DFT results

* GaCu5Zr6 [Immm]: r2SCAN Zr 4d PDOS at EF (states/eV/Zr atom) 1.03, Cu 3d PDOS at EF (states/eV/Cu atom) 0.16, Ga 4s PDOS at EF (states/eV/Ga atom) 0.015, Ga 4p PDOS at EF (states/eV/Ga atom) 0.48
* Bi4In2MgBa2 [C2/m]: r²SCAN+rVV10 Ba 5d PDOS at EF (states/eV/Ba atom) 0.18, In 5s PDOS at EF (states/eV/In atom) 0.14, In 5p PDOS at EF (states/eV/In atom) 0.20, Bi 6s PDOS at EF (states/eV/Bi atom) 0.022, Bi 6p PDOS at EF (states/eV/Bi atom) 0.20
* Ga2Au4MgY [R-3m]: r2SCAN Y 4d PDOS at EF (states/eV/Y atom) 0.69, Au 5d PDOS at EF (states/eV/Au atom) 0.077, Ga 4s PDOS at EF (states/eV/Ga atom) 0.067, Ga 4p PDOS at EF (states/eV/Ga atom) 0.46
* Bi2CoZr6 [P-62m]: r2SCAN Zr 4d PDOS at EF (states/eV/Zr atom) 0.75, Co 3d PDOS at EF (states/eV/Co atom) 0.75, Bi 6s PDOS at EF (states/eV/Bi atom) 0.004, Bi 6p PDOS at EF (states/eV/Bi atom) 0.051